Simulation summary

rev-vdW-DF2 gives the reaction SiH2I2* → SiH2I* + I* on Si-terminated tetragonal MoSi2(112) precovered with 8.1 Cl per nm² (1.24 nm² cell) (remark: the layer has a lower arrangement that the search missed; the surface itself rearranges; the layer rearranges into a higher form than its reference, and a lower one may exist; may include a further rebuilding of the surface; the barrier may be too low, as DFT didn't follow the whole path) a length of the breaking Si-I bond in the transition state of 3.05 angstrom, an absolute value of the transition-state imaginary frequency, frozen slab of 143 cm⁻¹, a Q_ads^TS (Bader, net) of 0.02 e and a zero-point energy correction to the forward activation energy of -0.04 eV.
rev-vdW-DF2 predicts that the elementary step SiCl2I* → SiCl2* + I* at the Si/Ti-terminated (0001) surface of Ti5Si3 (remark: the program warned about an electronic state) has a length of the breaking Si-I bond in the transition state of 4.01 angstrom, an absolute value of the transition-state imaginary frequency, frozen slab of 19 cm⁻¹, a Q_ads^TS (Bader, net) of -1.39 e and a zero-point energy correction to the forward activation energy of -0.01 eV.